First-principles data

SrLiAs (P63/mmc) / DFT-PBEsol / formation energy -1.04 eV/atom
C3 Nb1 Si2 (P3m1) / DFT (r2SCAN) / formation energy -0.16 eV/atom
K2MnCl4Br2 (I4/mmm) / DFT (r2SCAN) (remark: doubtful: it includes the strain energy of another functional's geometry) / formation energy -1.62 eV/atom
S1 Se3 Sn1 Ti1 (Pm) / DFT (r2SCAN) (remark: doubtful: it includes the strain energy of another functional's geometry) / formation energy -0.84 eV/atom
O2 S1 (P2_1) / RPA@r²SCAN / formation energy -1.09 eV/atom
BiSb3As4Te4 (Cm) / rev-vdW-DF2 / formation energy 0.02 eV/atom
Ag1 Au1 In4 Zr2 (Amm2) / DFT (r2SCAN) / formation energy -0.29 eV/atom
B2 Ga1 In4 Sb7 (Imm2) / MACE-MPA-0 (machine-learned potential) / formation energy 0.14 eV/atom
Ag1 Cu2 In5 (Cm) / DFT (r2SCAN) / formation energy 0.05 eV/atom
Hg2 Se1 Te3 Zn2 (P-4m2) / DFT-PBEsol / formation energy -0.30 eV/atom
Cu2 Sc1 Ti1 (P4/mmm) / PET-OMat-S (machine-learned potential) / formation energy -0.15 eV/atom
Pb1 Te5 Zn4 (R-3m) / DFT (r2SCAN) / formation energy -0.27 eV/atom